## hexagonal wurtzite AlN with 4.17% anion-site P doping, stress-free, Al48P2N46 cell
r2SCAN+rVV10 results
mean Born effective charge of Al (perpendicular to c): 2.54 e
mean Born effective charge of Al (along c): 2.72 e
mean Born effective charge of N (perpendicular to c): -2.58 e
mean Born effective charge of N (along c): -2.73 e
mean Born effective charge of P (perpendicular to c): -1.61 e
mean Born effective charge of P (along c): -2.41 e